Computed values

Formula & Space group & System & Method & Remark & Result \\
\hline
SrNi2O6 & P-31m & - & DFT (r2SCAN) & - & volume per atom 12.2 Å3/atom \\
Ga2Al4AsSb5 & P3m1 & - & DFT (r2SCAN) & - & heat of formation -0.28 eV/atom \\
Sc2LiGa2 & P4/mbm & - & hybrid DFT (HSE06) & - & volume per atom 19.3 Å3/atom \\
CeBiTe & P4/nmm & on the lattice of LaBiTe & PBEsol+U+SOC & - & density of states within about 0.2 eV of the Fermi energy 2.979 states/eV per atom; largest local spin magnetic moment μ_spin 0.706 μ_B; maximum absolute local orbital moment 1.195 μ_B \\
N2Se2Sr5 & C2/m & - & hybrid DFT (HSE06) & - & unit-cell edge length a 14.22 Å; b 5.034 Å; cell parameter along the c axis 8.122 Å; ρ_calc 4.349 g/cm³; mean nearest-neighbour (NN) spacing 2.677 Å; angle between the a and c axes of the conventional cell 125.0 degrees \\
Cd2Si & Fm-3m & - & hybrid DFT (HSE06) & - & density of states within about 0.2 eV of the Fermi energy 0.147 states/eV per atom \\
IrRu5 & Cmmm & - & WC & - & density of states within about 0.2 eV of the Fermi energy 0.979 states/eV per atom \\
Hf7Te & Fm-3m & - & DFT (r2SCAN) & doubtful & mean nearest-neighbour (NN) spacing 3.132 Å; unit-cell edge length a 8.858 Å; average nearest-neighbor distance at the 12-coordinate Hf site 3.132 Å \\
AuNiSn8 & C222 & -3% biaxial strain in the (001) plane & DFT-PBEsol & - & volume per atom 22.5 Å3/atom \\
Hf4Se8TaTe2 & P3m1 & - & r²SCAN+rVV10 & - & ρ_calc 7.688 g/cm³; mean nearest-neighbour (NN) spacing 2.680 Å; unit-cell edge length a 3.740 Å; cell parameter along the c axis 31.77 Å; average nearest-neighbor distance at the 6-coordinate Ta site 2.645 Å \\
AuLiO4Sr2 & P4/mmm & - & DFT (LDA) & - & CBM effective mass 0.32 m₀ \\
V3C & Cmcm & - & DFT (r2SCAN) & - & volume per atom 10.8 Å3/atom \\
In3Bi6SbAs2 & C2/m & - & DFT-PBEsol & - & calculated band gap Eg 0.00 eV \\
TiCo2Sn & P4/mmm & -0.5% biaxial strain in the (001) plane & DFT (r2SCAN) & - & frequency of the lowest Γ-point optical mode (negative values denote imaginary frequencies) 136.3 1/cm \\
Ag2ZnSiSe2Te2 & C2 & - & hybrid DFT (HSE06) & - & average nearest-neighbor distance at the 4-coordinate Zn site 2.609 Å \\
Al3As2P & I-4m2 & - & PET-OMat-S (machine-learned potential) & - & stiffness matrix element C44 53.37 GPa; Poisson's ratio from the Hill-averaged bulk and shear moduli 0.258; empirical Vickers hardness estimate 6.283 GPa; polycrystalline P-wave velocity 6.307 km s⁻¹; transverse elastic wave velocity in the polycrystal 3.604 km s⁻¹; Debye characteristic temperature from elastic data 421.6 K \\
AlB4Mn3 & Pmmm & -2% biaxial strain in the (001) plane & PBEsol+DMFT & - & largest persistent d-electron local moment in the paramagnet 1.278 μ_B; maximum instantaneous local moment of a d shell 2.154 μ_B \\
SeSn2TaTe7V & Pm & at 2 GPa & rev-vdW-DF2 & - & calculated band gap Eg 0.00 eV \\
CoFe2Ni4Pd & P4/mmm & on the lattice of Fe2PtPdNi4 & DFT-PBEsol & - & density of states within about 0.2 eV of the Fermi energy 0.855 states/eV per atom; DOS spin polarization near EF -63.85 %; largest local spin magnetic moment μ_spin 3.032 μ_B; magnetocrystalline anisotropy energy (positive for an easy axis) 0.015 meV atom⁻¹; MCA energy density (+ easy axis, − easy plane) 0.207 MJ/m³; orbital part of the moment on the most strongly magnetic element 0.064 μ_B \\
CSe2 (carbon diselenide) & Pbcn & - & DFT (LDA) & - & calculated band gap Eg 1.50 eV \\
BaHf2O6Sn & Pmm2 & - & DFT (r2SCAN) & doubtful & hole eff. mass (directional harmonic avg.) 2.094 m₀ \\
double perovskite Ba2NbO6Sc & Fm-3m & - & DD-r²SCANH & - & calculated band gap Eg 4.84 eV \\
N4PScZn2 & I-4 & - & MACE-MPA-0 (machine-learned potential) & - & bulk modulus 151 GPa \\
Ge2Ni3Ti & P6_3/mmc & - & SevenNet-0 (machine-learned potential) & - & heat of formation -0.52 eV/atom \\